Calculated properties

Calculations on the neutral N interstitial in tetragonal tungsten disilicide [I4/mmm, No. 139] (27-atom cell, Si-rich) with DFT (PBE) yield a formation energy of 2.9 eV. With WC, we obtain for the (001) surface of MgO [Fm-3m] (10.5 Å film) a CBM depth below vacuum of 1.5 eV. Measurements on MgO (Fm-3m) find an electron affinity of 1 eV. Calculations on Co4Al3Fe [Im-3m] with DFT (LDA) (remark: doubtful: the average over energy may be far from the value at the Fermi level itself, and can even change the other way) yield an average DOS within approximately ±0.4 eV of the Fermi level of 0.606 states/eV per atom and a spin polarization near the Fermi level of 0.22 %. Calculations on the neutral F interstitial in AlIn₂P₃ [P3m1, No. 156] (24-atom cell, from the pure elements) with DFT (PBE) yield a formation energy of -2.3 eV.